{"formula": "amorphous InGaZnO4 of low density (5.53 g/cm³)", "case": "In atom (bonded to 5 O; to 6 O without the defect; 2.52 Å from the defect) at interstitial H (charge -1; as a hydroxyl; nearest metals Zn at 2.4 Å, In at 2.5 Å, In at 2.5 Å, In at 2.6 Å and Ga at 2.9 Å)", "xc": "HSE06 on r2SCAN geometries", "remark": "such values missed their lab check, which had only other elements; a learned potential made the glass; it may ionize in a larger cell; metals trap two of the electrons, and in HSE06 such forms are almost never as stable as charge +1", "C_Q (e²qQ/h) of ¹¹⁵In [MHz]": 299}
{"formula": "OH-terminated α-cristobalite SiO2(101) with 4.9 OH nm⁻² as single silanols", "case": "reaction O-Zr(C5H5)(NMe2)2* + NH2 → O-Zr(C5H5)(NMe2)(NMeCH2)* + NH3 (hydrogen abstraction by a radical; following O-H* + ZrCp(NMe2)3 → O-Zr(C5H5)(NMe2)2* + HNMe2; the grafted Zr is bonded to one O of the surface), simulation box cross-sectional area: 1.63 nm2", "xc": "transition-state theory on r2SCAN+rVV10", "remark": "not checked against measurements; depends by tenths of an eV on whether the radical is hydrogen-bonded; depends on whether the radical takes a hydrogen bond", "decadic logarithm of the rate of passage over the barrier (s⁻¹ per empty site) starting from gas at 1 Torr and 300 °C": 4.9, "decadic logarithm of the rate of passage over the barrier (s⁻¹ per empty site) starting from gas at 1 Torr and 400 °C": 4.7}